At the DFT (LDA) level, Ga_Cu in Sn₃CuO₄ (space group P4mm, No. 99) (1 out of 4) (remark: doubtful: it includes the strain energy of another functional's geometry) shows a substitution energy of -1.53 eV.
At the optB88-vdW level, the (010) face of MnP-type NiGe (6.9 Å thick) (remark: doubtful: it includes the strain energy of another functional's geometry) shows a γ_surf of 1.63 J/m^2.
At the DFT-PBEsol level, GaLu₃O₆ (space group R3, No. 146) shows a mass density of 9.415 g/cm³, a mean nearest-neighbour distance of 2.067 angstrom, a unit cell dimension a of 5.434 angstrom, a c of 14.29 angstrom and an average nearest-neighbor distance around Lu (CN = 6) of 2.206 angstrom.
At the PBE+D3(BJ) level, As substituting for S (site 1 of 2) in SnSTe (space group P3m1) (1 in 8) shows a substitution energy of 1.03 eV.